r²SCAN+rVV10 run on CaGa4O7 (110) (C2/c) on a Si (100) (Fd-3m) substrate finished: shortest distance across = 1.71 Å, interface dipole = -1.10 eV
r²SCAN+rVV10 run on PdS2 (001) (Pbca) on a GaAs (100) (F-43m) substrate finished: shortest distance across = 2.29 Å, interface dipole = -0.830 eV
r²SCAN+rVV10 run on SrPd2 (111) (Fd-3m) on a SiC2N4 (111) (Pn-3m) substrate finished: shortest distance across = 2.43 Å
r²SCAN+rVV10 run on Re (0001) (P63/mmc) on a CuGaS2 (103) (I-42d) substrate finished: shortest distance across = 2.38 Å, interface dipole = -0.112 eV
r²SCAN+rVV10 run on Al (111) (Fm-3m) on an InSe (0001) (P63/mmc) substrate, fit 2 finished: shortest distance across = 2.93 Å, interface dipole = -0.324 eV
r²SCAN+rVV10 run on Fm-3m Cu(100) on C2/m Ca3V2O8(11-2) finished: shortest distance across = 2.01 Å, interface dipole = 0.949 eV
r²SCAN+rVV10 run on Cu3Al (001) (Pmmn) on a RbI (100) (Fm-3m) substrate finished: shortest distance across = 2.86 Å, interface dipole = 1.31 eV
r²SCAN+rVV10 run on Ru (0001) (P63/mmc) on a Sr2NI (10-14) (R-3m) substrate, fit 2 finished: shortest distance across = 1.82 Å, interface dipole = 2.60 eV
r²SCAN+rVV10 run on NdZn (111) (Pm-3m) on a BaMg2P2 (0001) (P-3m1) substrate finished: shortest distance across = 2.48 Å, interface dipole = 0.836 eV
r²SCAN+rVV10 run on C (0001) (P63/mmc) on a ZnSiAs2 (110) (I-42d) substrate finished: shortest distance across = 3.33 Å, interface dipole = -0.303 eV
r²SCAN+rVV10 run on KH (100) (Fm-3m) on a Si (100) (Fd-3m) substrate finished: shortest distance across = 1.66 Å, interface dipole = -5.03 eV
r²SCAN+rVV10 run on WN (10-10) (P-6m2) on a CdZnTe2 (001) (P-4m2) [zincblende (100)] substrate finished: shortest distance across = 2.19 Å, interface dipole = -0.302 eV
r²SCAN+rVV10 run on ZrIr3 (110) (Pm-3m) on a Bi2O2Se (103) (I4/mmm) substrate finished: shortest distance across = 2.05 Å, interface dipole = -0.363 eV
r²SCAN+rVV10 run on Ca3VN3 (001) (Cmcm) on a C (111) (Fd-3m) substrate, fit 2 finished: shortest distance across = 1.53 Å
r²SCAN+rVV10 run on Immm Ti3B4(001) on Fm-3m Li2Te(110), fit 2 finished: shortest distance across = 2.82 Å, interface dipole = 0.883 eV
r²SCAN+rVV10 run on Au (110) (Fm-3m) on a BaS3 (100) (P-421m) substrate, fit 3 finished: shortest distance across = 2.33 Å, interface dipole = 0.556 eV
r²SCAN+rVV10 run on AlF3 (0001) (R-3c) on a WSe2 (0001) (P63/mmc) substrate, fit 2 finished: shortest distance across = 3.09 Å, interface dipole = -0.0644 eV
r²SCAN+rVV10 run on FePt (001) (P4/mmm) on a ZnAl2O4 (100) (Fd-3m) substrate finished: shortest distance across = 1.84 Å, interface dipole = -2.64 eV
r²SCAN+rVV10 run on ZrTe2 (0001) (P-3m1) on a LiI (110) (Fm-3m) substrate finished: shortest distance across = 3.66 Å, interface dipole = 0.110 eV
r²SCAN+rVV10 run on Pt (110) (Fm-3m) on a LaAlO3 (10-14) (R-3c) substrate, fit 2 finished: shortest distance across = 1.99 Å, interface dipole = 0.879 eV
r²SCAN+rVV10 run on Nb (100) (Im-3m) on a MgTa2O6 (100) (P42/mnm) substrate finished: shortest distance across = 2.05 Å, interface dipole = -1.55 eV
r²SCAN+rVV10 run on TiAl3 (001) (I4/mmm) on a TmOI (001) (P4/nmm) substrate finished: shortest distance across = 2.95 Å, interface dipole = 1.03 eV
r²SCAN+rVV10 run on MoTe2 (001) (P21/m) on a P (010) (Cmce) substrate finished: shortest distance across = 3.55 Å, interface dipole = 0.0170 eV
r²SCAN+rVV10 run on PtSn (10-10) (P63/mmc) on a ZrOS (110) (P213) substrate finished: shortest distance across = 2.23 Å, interface dipole = 0.0513 eV
r²SCAN+rVV10 run on Nb2B3 (010) (Cmcm) on a ZnF2 (110) (P42/mnm) substrate finished: shortest distance across = 2.15 Å, interface dipole = -1.00 eV
r²SCAN+rVV10 run on P63/mmc AuSn(10-10) on Pnma BiCuS2(001) finished: shortest distance across = 2.55 Å, interface dipole = -0.446 eV
r²SCAN+rVV10 run on V3B2 (100) (P4/mbm) on a Te (10-10) (P3121) substrate finished: shortest distance across = 2.21 Å, interface dipole = -0.884 eV
r²SCAN+rVV10 run on Nb3Ge (100) (Pm-3n) on a GeAsSe (001) (Pnna) substrate finished: shortest distance across = 2.49 Å, interface dipole = -1.67 eV
r²SCAN+rVV10 run on Al (110) (Fm-3m) on a Bi2O2S (021) (Pnnm) substrate finished: shortest distance across = 1.70 Å, interface dipole = 0.612 eV
r²SCAN+rVV10 run on P63/mmc Re(0001) on R-3c PrAlO3(0001) finished: shortest distance across = 2.03 Å, interface dipole = 1.82 eV
r²SCAN+rVV10 run on Fm-3m Pt(100) on Pca21 Bi2MoO6(110) finished: shortest distance across = 2.05 Å, interface dipole = 0.941 eV
r²SCAN+rVV10 run on AlPO4 (0001) (P3121) on a Si (111) (Fd-3m) substrate finished: shortest distance across = 1.75 Å